Compound, Symmetry, Method, Result, experiment
CoNa3O8Pd3, C2/m, r2SCAN+U shifted to the HSE06 gap, refractive index at 589 nm (nearly perpendicular to the ab plane) 2.39; refractive index at 589 nm (at 3° from b) 3.00; refractive index at 589 nm (at 4° from a) 3.58, -
MnN3SrZr, P2_1/m, r2SCAN shifted to the HSE06 gap, refractive index at 589 nm (at 27° from a) 2.56; refractive index at 589 nm (at 41° from c) 3.86; refractive index at 589 nm (along b) 4.25, -
nickel metasilicate, C2/c, r2SCAN+U shifted to the HSE06 gap, refractive index at 589 nm (at 27° from a) 1.73; refractive index at 589 nm (along b) 1.75; refractive index at 589 nm (at 50° from c) 1.78, -
AsKMgSe3, P2_1/m, r2SCAN+rVV10 shifted to the HSE06 gap, refractive index at 589 nm (at 4° from c) 2.67; refractive index at 589 nm (nearly perpendicular to the bc plane) 3.55; refractive index at 589 nm (along b) 4.15, -
O9SbV3, Cc, r2SCAN shifted to the HSE06 gap, refractive index at 589 nm (perpendicular to the ab plane) 2.14; refractive index at 589 nm (along b) 2.18; refractive index at 589 nm (along a) 2.27, -
Fr4S5U, I4, r2SCAN+rVV10 shifted to the HSE06 gap, refractive index at 589 nm (across c) 2.35; refractive index at 589 nm (along c) 2.17, -
yttrium oxide, R-3c, r2SCAN shifted to the HSE06 gap, refractive index at 589 nm (across c) 1.95; refractive index at 589 nm (along c) 1.91, "Y2O3 (Ia-3): refractive index = 1.92 (at 589 nm); Y2O3 (cubic, Ia-3): refractive index = 1.93 (at 589 nm)"
Ca5Mo2N7, P-1, r2SCAN shifted to the HSE06 gap, refractive index at 589 nm (at 30° from c) 2.47; refractive index at 589 nm (at 35° from a) 2.54; refractive index at 589 nm (at 34° from b) 2.75, -
Cs2Pb(OH)6, R-3, r2SCAN shifted to the HSE06 gap, refractive index at 589 nm (across c) 1.73; refractive index at 589 nm (along c) 1.74, -
BiKO6RaTe, P4/nmm, r2SCAN shifted to the HSE06 gap, refractive index at 589 nm (across c) 2.18; refractive index at 589 nm (along c) 2.17, -
CaHf2N4Zn, Cmcm, r2SCAN shifted to the HSE06 gap, refractive index at 589 nm (along a) 3.17; refractive index at 589 nm (along b) 3.02; refractive index at 589 nm (along c) 2.78, -
Mn(SO4)F, P-1, r2SCAN+U shifted to the HSE06 gap, refractive index at 589 nm (at 16° from b) 1.79; refractive index at 589 nm (at 48° from a) 1.88; refractive index at 589 nm (at 27° from c) 2.02, -
AlB2FeH2K2O18P4, P1, r2SCAN+U shifted to the HSE06 gap, refractive index at 589 nm (at 37° from c) 1.62; refractive index at 589 nm (at 40° from b) 1.63; refractive index at 589 nm (at 3° from a) 1.65, -
HgGeS3, P-1, r2SCAN+rVV10 shifted to the HSE06 gap, refractive index at 589 nm (at 32° from b) 2.45; refractive index at 589 nm (at 39° from c) 2.59; refractive index at 589 nm (at 26° from a) 2.80, -
CrGaO6V2, R3, r2SCAN+U shifted to the HSE06 gap, refractive index at 589 nm (across c) 2.32; refractive index at 589 nm (along c) 2.27, -
C13H13NO3, P-1, r2SCAN+rVV10 shifted to the HSE06 gap, refractive index at 589 nm (at 28° from a) 1.52; refractive index at 589 nm (at 40° from c) 1.95; refractive index at 589 nm (at 47° from b) 2.02, -
Rb2FeP2O6, C2/m, r2SCAN+U shifted to the HSE06 gap, refractive index at 589 nm (at 16° from c) 1.75; refractive index at 589 nm (along b) 1.76; refractive index at 589 nm (at 16° from a) 1.76, -
GeNa2NpO6, P4_2/m, r2SCAN shifted to the HSE06 gap, refractive index at 589 nm (across c) 1.83; refractive index at 589 nm (along c) 1.77, -
F6Fe2Sr, C2/m, r2SCAN+U shifted to the HSE06 gap, refractive index at 589 nm (at 8° from a) 1.46; refractive index at 589 nm (at 46° from b) 1.48; refractive index at 589 nm (at 44° from b) 1.48, -
BaF5Tm, C2/c, r2SCAN shifted to the HSE06 gap, refractive index at 589 nm (at 37° from a) 1.54; refractive index at 589 nm (at 39° from c) 1.55; refractive index at 589 nm (along b) 1.56, -
HoLiS2, R-3m, r2SCAN shifted to the HSE06 gap, refractive index at 589 nm (across c) 2.46; refractive index at 589 nm (along c) 2.35, -
PdV2O6, C2/m, r2SCAN shifted to the HSE06 gap, refractive index at 589 nm (at 19° from c) 2.74; refractive index at 589 nm (along b) 2.84; refractive index at 589 nm (at 40° from a) 3.51, -
Ca3HfN6Zr2, C2/m, r2SCAN shifted to the HSE06 gap, refractive index at 589 nm (at 34° from c) 3.28; refractive index at 589 nm (along b) 3.49; refractive index at 589 nm (at 49° from a) 3.50, -
Ba4Cl2PSb, P2/m, r2SCAN+rVV10 shifted to the HSE06 gap, refractive index at 589 nm (along b) 2.58; refractive index at 589 nm (at 7° from c) 2.76; refractive index at 589 nm (nearly perpendicular to the bc plane) 2.80, -
CaF8LiW, I-4, r2SCAN+U shifted to the HSE06 gap, refractive index at 589 nm (across c) 1.58; refractive index at 589 nm (along c) 1.63, -
Br10Pr6Ru, P-1, r2SCAN+rVV10 shifted to the HSE06 gap, refractive index at 589 nm (at 9° from a) 2.13; refractive index at 589 nm (at 22° from b) 2.65; refractive index at 589 nm (at 37° from c) 2.78, -
Al8B4O18, C2/m, r2SCAN shifted to the HSE06 gap, refractive index at 589 nm (at 31° from a) 1.58; refractive index at 589 nm (at 30° from c) 1.60; refractive index at 589 nm (along b) 1.61, -
AgFrPaS3, Cmcm, r2SCAN+rVV10 shifted to the HSE06 gap, refractive index at 589 nm (along a) 2.34; refractive index at 589 nm (along b) 2.15; refractive index at 589 nm (along c) 2.35, -
K3ScU2O9, P-3m1, r2SCAN shifted to the HSE06 gap + spin-orbit coupling, refractive index at 589 nm (across c) 2.09; refractive index at 589 nm (along c) 2.11, -
K3MnN3, C2/m, r2SCAN shifted to the HSE06 gap, refractive index at 589 nm (at 30° from c) 1.95; refractive index at 589 nm (along b) 2.39; refractive index at 589 nm (at 45° from a) 2.80, -
BrRhSe, P2_1/m, r2SCAN+rVV10 shifted to the HSE06 gap, refractive index at 589 nm (along a) 3.74; refractive index at 589 nm (perpendicular to the ab plane) 4.05; refractive index at 589 nm (along b) 4.09, -
protactinium oxytribromide, C2/m, r2SCAN+rVV10 shifted to the HSE06 gap, refractive index at 589 nm (at 18° from c) 2.05; refractive index at 589 nm (along b) 2.11; refractive index at 589 nm (at 10° from a) 2.34, -